First-principles data

compound; symmetry; theory; remark; formation energy [eV/atom]; measured
hexagonal WSnS4; P-6m2; optB88-vdW; -; -0.5; -
tetragonal RbLaSn2O6; I-42m; r2SCAN; doubtful: it includes the strain energy of another functional's geometry; -2.3; -
nevskite (bismuth monoselenide); P-3m1; LAK; doubtful: it includes the strain energy of another functional's geometry; -0.3; formation enthalpy = -44 kJ/mol (298.15 K, solution calorimetry)
rhombohedral GeSb2S4; R3m; LDA; doubtful: it includes the strain energy of another functional's geometry; -0.3; -